First-principles data

| compound | space group | system | theory | remark | result |
|---|---|---|---|---|---|
| beta-gallium sesquioxide | C2/m | H–Li complex (H$_{i}$–Li$_{Ga}$), charge 0, spin 1/2, on the Ga site with 4 O at a mean 1.84 Å, about C1 symmetry, nucleus: Ga with 4 O at 1.82 to 1.89 Å, 1.89 Å from the atom with the most spin | PBEsol on HSE06 geometries | the sign means little, as η is near 1 | ⁶⁹Ga nuclear quadrupole coupling eQV_zz/h -19.3 MHz |
| titanium(IV) carbide | Fm$\bar{3}$m | interstitial S atom, host C forced off its site and replaced there by S, exposed to 1 bar S$_{2}$ gas, compound formation suppressed | RPBE on rescaled r2SCAN geometries | not checked against measurements; the lowest interstitial has a host atom off its site, which may take a high barrier to reach; in the undisturbed crystal it would dissolve less, bind to vacancies much more strongly and perhaps move faster | base-10 logarithm of the solid solubility of sulfur at 100 °C in atoms per matrix atom -39.3; base-10 logarithm of the solid solubility of sulfur at 400 °C in atoms per matrix atom -23.6; base-10 logarithm of the solid solubility of sulfur at 800 °C in atoms per matrix atom -16.2 |